First-principles data

Q: What does the study of a defect (r²SCAN, against HSE06's band edges, with one trapped carrier's self-interaction removed) give for Ba-site K in Ba3O9Te2 in #194?
A: The defect formation energy at mid-gap under the most favorable growth conditions is 0.43 eV and the ΔHf of the defect at EF = E_VBM + Eg/2 on its energetically preferred site, in its most favorable growth limit is 0.43 eV.

Q: What does the study of a defect (r²SCAN, against HSE06's band edges, with one trapped carrier's self-interaction removed) give for an O-on-Ta antisite in thoreaulite (O6SnTa2)?
A: The defect formation energy at mid-gap under the most favorable growth conditions is 7.99 eV and the ΔHf of the defect at EF = E_VBM + Eg/2 on its energetically preferred site, in its most favorable growth limit is 7.99 eV.

Task: estimate the the study of a defect (r²SCAN, against HSE06's band edges, with one trapped carrier's self-interaction removed) result for an interstitial H atom in K2Te2 in #194.
Answer: defect formation energy at mid-gap under the most favorable growth conditions 1.42 eV

Q: What does the study of a defect (r²SCAN, against HSE06's band edges) give for Ti-site Ga in orthorhombic CaO3Ti in #62?
A: The defect formation energy at mid-gap under the most favorable growth conditions is 0.24 eV and the ΔHf of the defect at EF = E_VBM + Eg/2 on its energetically preferred site, in its most favorable growth limit is 0.24 eV.

Q: What does the study of a defect (r²SCAN+rVV10, against HSE06's band edges) give for an interstitial Ca atom in AsGa4Sb3 in #215?
A: The defect formation energy at mid-gap under the most favorable growth conditions is 1.62 eV and the midgap interstitial formation energy E_form relative to the elemental phase is -0.49 eV.

Task: estimate the the study of a defect (r²SCAN, against HSE06's band edges) result for an interstitial H atom in B7Mg in #74.
Answer: defect formation energy at mid-gap under the most favorable growth conditions 0.95 eV

Q: What does the study of a defect (r²SCAN, against HSE06's band edges) give for Sn-site vanadium in Ca7N6Sn in #72?
A: The defect formation energy at mid-gap under the most favorable growth conditions is -0.20 eV.

Task: estimate the the study of a defect (r²SCAN, against HSE06's band edges) result for interstitial F in Sn2GeSi in I-42d.
Answer: defect formation energy at mid-gap under the most favorable growth conditions 1.60 eV and midgap interstitial formation energy E_form relative to the elemental phase -2.63 eV

Task: estimate the the study of a defect (r²SCAN, against HSE06's band edges) result for Ba-site K in Ba5Ge2N6 in #19.
Answer: defect formation energy at mid-gap under the most favorable growth conditions 1.31 eV

Q: What does the study of a defect (r²SCAN+rVV10, against HSE06's band edges) give for an interstitial Ni atom in As4CdIn4S in #160?
A: The defect formation energy at mid-gap under the most favorable growth conditions is 1.31 eV and the midgap interstitial formation energy E_form relative to the elemental phase is 1.10 eV.

Q: What does the study of a defect (r²SCAN, against HSE06's band edges, with one trapped carrier's self-interaction removed) give for an interstitial Be atom in tetragonal O4TiZn2?
A: The defect formation energy at mid-gap under the most favorable growth conditions is 0.06 eV and the midgap interstitial formation energy E_form relative to the elemental phase is -2.62 eV.

Task: estimate the the study of a defect (r²SCAN+rVV10, against HSE06's band edges) result for Hg-site Au in cinnabar (HgS).
Answer: defect formation energy at mid-gap under the most favorable growth conditions 0.53 eV